Formula  Symmetry  System  Theory  Remark  Result
Rb2NbCl6  Fm-3m  neutral He interstitial, 36-atom cell, from the pure elements  r2SCAN+SOC  doubtful: it includes the strain energy of another functional's geometry  formation energy 0.31 eV
Co3Sn4  R-3m  -  GGA-PBEsol  without LO-TO splitting  highest zone-center phonon 223 cm-1
Zr3GeO8  I-42m  -  RS-DDH  -  calculated widest gap near the Fermi level 6.177 eV; calculated gap between filled and empty levels 6.177 eV
Ba3Au4  R-3  platinum substituting for gold (site 1 of 3), site fraction 1/16  HSE  -  density of states within about 0.4 eV of the Fermi level 0.450 states/eV per atom
Zr2TiS4Se2  Cm  -  r2SCAN-L  -  hole mass (harmonic mean over directions) 0.445 m_e
Ni6Cu5Al  Immm  (001) surface, 10.7 Å film  EAM (force field)  -  surface energy 1.70 J/m2
CaH12O6Cl2  P321  -  r²SCAN  -  calculated widest gap near the Fermi level 5.576 eV; calculated gap between filled and empty levels 5.576 eV
ordered ZnSe0.5Te0.5  P3m1  neutral zinc monovacancy (site 4 of 8), 48-site supercell, all Δμ = 0 relative to the elemental phases  r2SCAN+D3(BJ)-ATM  doubtful: it includes the strain energy of another functional's geometry  formation energy 3.53 eV
Pt5Cu3  R-3m  -  HISS  -  density of states within about 0.4 eV of the Fermi level 0.415 states/eV per atom
Co6Cu  C2/m  (001) facet, 22.0 Å thin film  r²SCAN  -  magnetic moment 1.59 μB/atom
MoNi6Al  P4/mmm  -  PBEsol+DMFT  -  largest lasting moment of a d shell in the paramagnet 0.265 μB; largest instantaneous moment of a d shell 1.789 μB
EuPdGe3  I4mm  -  HSE  -  magnetic moment 1.38 μB/atom
YScPd2  -  (110) slab, slab thickness of about 7 Å  HSE  -  calculated band gap 0.00 eV
Hf3Zr3GaBi2  P-62m  neutral Zr vacancy, 27-atom cell, from the pure elements  HSE  doubtful: it includes the strain energy of another functional's geometry  formation energy 2.80 eV
Cs2Lu2Bi2S  I4/mmm  neutral cesium monovacancy, 35-atom supercell  HSE  -  density of states within about 0.4 eV of the Fermi level 0.264 states/eV per atom
K2PdNiH6  P-3m1  (11-20) facet, 11.2 Å thin film  DFT-LDA  -  work function 2.74 eV